Calculations on LiTlPdO4 (Imma) with r²SCAN yield a number of electrons in occupied 6s states per Tl atom of 0.8, an occupied Tl 6s band centre relative to the VBM of -5.24 eV, a number of electrons in occupied 6p states per Tl atom of 0.7, an occupied Tl 6p band centre relative to the VBM of -3.47 eV, a number of electrons in occupied 4d states per Pd atom of 7.9 and an occupied Pd 4d band centre relative to the VBM of -3.86 eV.